DFT results

[rev-vdW-DF2] SnNbS2 (P63/mmc): magnetic moment = 0.0 μB per atom
[an optimally tuned hybrid (PBE-based, with a spin-orbit correction)] LiAsTe2 (R-3m): theoretical excess of the least direct gap over the band gap, by the optimally tuned hybrid = 0.33 eV
[r2SCAN] tetragonal RbAg2HS2 (I4mm, no. 107): theoretical Kane energy of the transition across the least direct gap = 2.00 eV, theoretical height of the onset of absorption above the band gap = 0.22 eV
[r2SCAN] FeCu3 (P4/mmm): volume = 12 Å³ per atom